Simulation summary

cubic Pd₂SbHg (Fm3̄m) was studied in LDA (remark: doubtful), where its avg. Fermi velocity vF equals 7.799 10⁵ m/s.

Within r²SCAN, AgF (Fm-3m) (on the lattice of NaF) is found to have an avg. Fermi velocity vF of 2.277 10⁵ m/s.

Within LDA (VWN), trigonal W₂Ta (P3̄m1) (on the lattice of W2Mo) (remark: doubtful) is found to have an avg. Fermi velocity vF of 7.868 10⁵ m/s.

CdSiSb2 (P4/mmm) was studied in WC (remark: doubtful), where its avg. Fermi velocity vF equals 9.291 10⁵ m/s.